DFT results

## Sc3Sb2S [P-3m1]
HISS results
N(E) within ~0.2 eV of EF: 0.257 states/eV per atom